Computed values

formula & symmetry & method & distance to the next valence band [eV] \\
\hline
Ba3TeO4Br2 & No. 38 & r2SCAN+rVV10 & 0.27 \\
Rb2AgAsS4 & No. 2 & r2SCAN+rVV10 & 0.02 \\
InSn3Cl7 & No. 12 & r2SCAN+rVV10 & 0.14 \\
C5H11Cl2NO2PtS & No. 1 & r2SCAN+rVV10 & 0.01 \\
BaSnNb2O8 & No. 12 & DFT (r2SCAN) & 0.07 \\
Ca3Ti2O7 & No. 60 & DFT (r2SCAN) & 0.00 \\
C16H16ClNO3S & No. 4 & r2SCAN+rVV10 & 0.00 \\
SrTeO4 & No. 88 & DFT (r2SCAN) & 0.00 \\
CaGa2P2 & No. 194 & DFT (r2SCAN) & 1.34 \\
CaSnO3 & I4/mcm & DFT (r2SCAN) & 0.00 \\
C10H8N2Se & No. 2 & r2SCAN+rVV10 & 0.23 \\
Ca3La3(BO3)5 & No. 186 & DFT (r2SCAN) & 0.10 \\